formula; symmetry; theory; excess of the smallest direct bandgap over the fundamental bandgap at the DD-r2SCANH level [eV]
Tl2BrCl; R-3m; DD-r2SCANH with spin-orbit coupling; 0.00